Simulation summary

* h-BN, Li_i defect: r²SCAN+rVV10 (remark: this charge state isn't settled) d_NN(Li–B) at q = 0 2.07 Å